DFT results

At the r²SCAN level, Y<sub>6</sub>C<sub>2</sub>Te<sub>3</sub>Se [C2/m] shows a C<sub>44</sub> of 70.5 GPa, a C<sub>55</sub> of 46.3 GPa, a C<sub>66</sub> of 48.0 GPa, a C<sub>15</sub> of 1.7 GPa, a C<sub>25</sub> of -5.4 GPa and a C<sub>35</sub> of -1.7 GPa.

At the r²SCAN level, SrIn(BO3)2 [R-3] shows a C<sub>15</sub> of -12.3 GPa.

According to r²SCAN, CaBi<sub>2</sub>O<sub>4</sub> [C2/m] has a C<sub>46</sub> of 11.6 GPa.

According to r²SCAN+rVV10, BaMnBiF [P4/nmm] has a C<sub>11</sub> of 90.8 GPa, a C<sub>12</sub> of 20.2 GPa, a C<sub>13</sub> of 35.1 GPa, a C<sub>33</sub> of 51.6 GPa, a C<sub>44</sub> of 33.5 GPa and a C<sub>66</sub> of 23.3 GPa.

At the r²SCAN level, Sr<sub>2</sub>Mg<sub>6</sub>Ga<sub>3</sub> [P-62m] shows a C<sub>11</sub> of 62.5 GPa, a C<sub>12</sub> of 22.3 GPa, a C<sub>13</sub> of 26.4 GPa, a C<sub>33</sub> of 57.7 GPa and a C<sub>44</sub> of 20.5 GPa.

At the r²SCAN level, RbSb(SO<sub>4</sub>)F<sub>2</sub> [Pna2<sub>1</sub>] shows a C<sub>11</sub> of 40.3 GPa, a C<sub>12</sub> of 23.9 GPa, a C<sub>13</sub> of 15.6 GPa, a C<sub>22</sub> of 76.5 GPa, a C<sub>23</sub> of 33.4 GPa and a C<sub>33</sub> of 29.5 GPa.

According to r²SCAN, Al [I4/mmm] (remark: elastically unstable) has a C<sub>11</sub> of 35.6 GPa, a C<sub>12</sub> of 128 GPa, a C<sub>13</sub> of 73.5 GPa, a C<sub>33</sub> of 144 GPa, a C<sub>44</sub> of 45.4 GPa and a C<sub>66</sub> of 52.1 GPa.

At the r²SCAN+rVV10 level, La8AsSe4S3 [R-3m] shows a C<sub>11</sub> of 131 GPa, a C<sub>12</sub> of 42.3 GPa, a C<sub>13</sub> of 61.7 GPa, a C<sub>33</sub> of 110 GPa, a C<sub>44</sub> of 63.9 GPa and a C<sub>14</sub> of -28.3 GPa.

At the r²SCAN level, filled skutterudite GdFe<sub>4</sub>P<sub>12</sub> shows a C<sub>11</sub> of 349 GPa, a C<sub>12</sub> of 72.3 GPa and a C<sub>44</sub> of 127 GPa.

According to r²SCAN, Ca<sub>2</sub>Si<sub>5</sub>N<sub>8</sub> [Cc] has a C<sub>11</sub> of 328 GPa, a C<sub>12</sub> of 128 GPa, a C<sub>13</sub> of 105 GPa, a C<sub>22</sub> of 321 GPa, a C<sub>23</sub> of 99.8 GPa and a C<sub>33</sub> of 276 GPa.

According to r²SCAN+rVV10, C<sub>12</sub>H<sub>14</sub>CuN<sub>4</sub>O<sub>4</sub> [Fdd2] has a C<sub>44</sub> of 0.6 GPa, a C<sub>55</sub> of 6.5 GPa and a C<sub>66</sub> of 14.7 GPa.

At the r²SCAN+rVV10 level, C<sub>28</sub>H<sub>38</sub>Br<sub>2</sub>Cu<sub>2</sub>N<sub>2</sub>P<sub>2</sub>PtS<sub>2</sub> [P-1] shows a C<sub>44</sub> of 6.5 GPa, a C<sub>55</sub> of 4.5 GPa, a C<sub>66</sub> of 8.2 GPa, a C<sub>14</sub> of -2.6 GPa, a C<sub>15</sub> of -0.5 GPa and a C<sub>16</sub> of 2.5 GPa.

According to r²SCAN, Cu<sub>2</sub>ZrSi [Cmcm] has a C<sub>11</sub> of 265 GPa, a C<sub>12</sub> of 75.0 GPa, a C<sub>13</sub> of 144 GPa, a C<sub>22</sub> of 319 GPa, a C<sub>23</sub> of 83.6 GPa and a C<sub>33</sub> of 209 GPa.

According to r²SCAN, CaPd2Zn9 [I41/amd] has a C<sub>11</sub> of 118 GPa, a C<sub>12</sub> of 102 GPa, a C<sub>13</sub> of 60.4 GPa, a C<sub>33</sub> of 175 GPa, a C<sub>44</sub> of 23.1 GPa and a C<sub>66</sub> of 15.4 GPa.

At the r²SCAN+rVV10 level, C<sub>6</sub>H<sub>6</sub>AgClN<sub>4</sub>O<sub>4</sub> [P-1] shows a C<sub>11</sub> of 20.8 GPa, a C<sub>12</sub> of 10.7 GPa, a C<sub>13</sub> of 19.3 GPa, a C<sub>22</sub> of 39.1 GPa, a C<sub>23</sub> of 27.2 GPa and a C<sub>33</sub> of 133 GPa.

According to r²SCAN+rVV10, C<sub>16</sub>H<sub>22</sub>N<sub>2</sub> [P-1] has a C<sub>24</sub> of -0.9 GPa, a C<sub>25</sub> of 1.1 GPa, a C<sub>26</sub> of 0.3 GPa, a C<sub>34</sub> of 2.4 GPa, a C<sub>35</sub> of -1.0 GPa and a C<sub>36</sub> of -0.5 GPa.

According to r²SCAN, Ti<sub>2</sub>TlC MAX phase has a C<sub>11</sub> of 301 GPa, a C<sub>12</sub> of 76.5 GPa, a C<sub>13</sub> of 55.0 GPa, a C<sub>33</sub> of 251 GPa and a C<sub>44</sub> of 77.8 GPa.

According to r²SCAN, Hf<sub>2</sub>PdSb<sub>3</sub> [P-4m2] has a C<sub>11</sub> of 151 GPa, a C<sub>12</sub> of 104 GPa, a C<sub>13</sub> of 76.9 GPa, a C<sub>33</sub> of 176 GPa, a C<sub>44</sub> of 26.5 GPa and a C<sub>66</sub> of 93.9 GPa.

At the r²SCAN level, TiTa5Mn4 [P4/mmm] shows a C<sub>11</sub> of 450 GPa, a C<sub>12</sub> of 117 GPa, a C<sub>13</sub> of 133 GPa, a C<sub>33</sub> of 365 GPa, a C<sub>44</sub> of 97.6 GPa and a C<sub>66</sub> of 83.2 GPa.

At the r²SCAN level, Cr<sub>2</sub>AsN [Pmmn] shows a C<sub>11</sub> of 236 GPa, a C<sub>12</sub> of 104 GPa, a C<sub>13</sub> of 81.2 GPa, a C<sub>22</sub> of 307 GPa, a C<sub>23</sub> of 106 GPa and a C<sub>33</sub> of 258 GPa.

According to r²SCAN, Ba3(BO3)2 [C2/m] has a C<sub>46</sub> of 6.7 GPa.

At the r²SCAN level, La<sub>2</sub>RhIr<sub>3</sub>Si<sub>4</sub> [P-4m2] shows a C<sub>11</sub> of 302 GPa, a C<sub>12</sub> of 126 GPa, a C<sub>13</sub> of 88.6 GPa, a C<sub>33</sub> of 184 GPa, a C<sub>44</sub> of 113 GPa and a C<sub>66</sub> of 141 GPa.

According to r²SCAN+rVV10, LaPS<sub>4</sub> [I4<sub>1</sub>/acd] has a C<sub>11</sub> of 58.5 GPa, a C<sub>12</sub> of 26.0 GPa, a C<sub>13</sub> of 27.3 GPa, a C<sub>33</sub> of 83.2 GPa, a C<sub>44</sub> of 19.6 GPa and a C<sub>66</sub> of 15.8 GPa.

At the r²SCAN level, Rh<sub>2</sub>IrGe<sub>4</sub> [C2/m] shows a C<sub>46</sub> of -0.8 GPa.

According to r²SCAN+rVV10, C14H13CoNO7 [P-1] has a C<sub>44</sub> of 3.3 GPa, a C<sub>55</sub> of 14.5 GPa, a C<sub>66</sub> of 6.2 GPa, a C<sub>14</sub> of -2.2 GPa, a C<sub>15</sub> of 0.1 GPa and a C<sub>16</sub> of 0.6 GPa.

According to r²SCAN, Sc<sub>2</sub>Ru<sub>3</sub>Si<sub>4</sub> [C2/c] has a C<sub>46</sub> of -5.4 GPa.

According to r²SCAN, scheelite-type europium(II) molybdate has a C<sub>16</sub> of -19.2 GPa.

According to r²SCAN, Pd<sub>6</sub>ZnIn<sub>5</sub> [Immm] has a C<sub>44</sub> of 54.4 GPa, a C<sub>55</sub> of 18.1 GPa and a C<sub>66</sub> of 58.5 GPa.

According to r²SCAN+rVV10, C<sub>8</sub>H<sub>10</sub>K<sub>2</sub>N<sub>2</sub>Zn [C2/c] has a C<sub>11</sub> of 14.5 GPa, a C<sub>12</sub> of 6.6 GPa, a C<sub>13</sub> of 8.9 GPa, a C<sub>22</sub> of 18.0 GPa, a C<sub>23</sub> of 9.0 GPa and a C<sub>33</sub> of 18.1 GPa.

According to r²SCAN, BaZr(PO<sub>4</sub>)<sub>2</sub> [P-3] has a C<sub>15</sub> of -2.2 GPa.

According to r²SCAN, Ca<sub>3</sub>Zn<sub>2</sub>Al<sub>4</sub> [C2/m] has a C<sub>44</sub> of 48.4 GPa, a C<sub>55</sub> of 36.1 GPa, a C<sub>66</sub> of 48.0 GPa, a C<sub>15</sub> of -13.4 GPa, a C<sub>25</sub> of 0.3 GPa and a C<sub>35</sub> of -13.5 GPa.

According to r²SCAN, AgCuCdSiS<sub>4</sub> [I-4] has a C<sub>11</sub> of 97.8 GPa, a C<sub>12</sub> of 66.7 GPa, a C<sub>13</sub> of 61.2 GPa, a C<sub>33</sub> of 85.2 GPa, a C<sub>44</sub> of 30.2 GPa and a C<sub>66</sub> of 32.2 GPa.